1. Pd3Au5 (Cmmm): EAM (force field) θ_D from elastic constants 193.6 K
2. IrRh2 (I41/amd), (001) surface, 22.8 Å film: r2SCAN+SOC (remark: doubtful: it includes the strain energy of another functional's geometry) surface energy σ 2.98 J/m2
3. FeSi-type ruthenium monosilicide (#198), titanium on the ruthenium site (Ti_Ru), 1 in 16: DFT (PBEsol) (remark: doubtful) energy of substitution -0.09 eV
4. (001)-oriented monoclinic FeTeO₃F surface (#14), 18.5 Å film: DFT (r2SCAN) (remark: not the ground state) highest spin moment of any atom 4.047 Bohr magnetons
5. rhombohedral SrPtO₃ (#148): r2SCAN+D3(BJ) atomic volume 13.9 Å^3/atom
6. Hf2ZnIn, (110) film, about 8 Å thick, with Al for the outermost In: DFT (r2SCAN) E_vac − E_F 3.90 eV
7. orthorhombic FePd₂S₂ (#72): DFT (PBEsol) atomic volume 13.8 Å^3/atom
8. rhombohedral NaLaTi₂O₆ (sodium lanthanum titanate) (#146), neutral vacancy on the titanium sublattice (V_Ti) (site 2 of 2), 40-atom cell, from the pure elements: hybrid DFT (HSE06) (remark: doubtful: it includes the strain energy of another functional's geometry) formation energy 16.91 eV
9. TiSnPt2Se8 (P3m1), neutral Se vacancy (site 1 of 8), 36-atom cell: HSE06+D3(BJ) D(E) averaged from about 0.4 eV below to about 0.4 eV above E_F 0.217 states/eV per atom
10. orthorhombic Sr₃Hf₂O₇ (#68), sulfur on the oxygen site (S_O) (site 2 of 3), 1 in 14: DD-r2SCANH computed widest DOS gap near the Fermi level E_F 6.436 eV, computed gap between the highest occupied and lowest unoccupied levels 6.436 eV
11. tetragonal Mg₁₁MnB₄N₁₂ (#139), middle pair: MS-PBEl (remark: doubtful: it includes the strain energy of another functional's geometry) E_int of the pair (< 0 for attraction) 0.145 eV
12. Ba2SnTe3 (C2/c): r2SCAN+SOC computed smallest direct gap 1.974 eV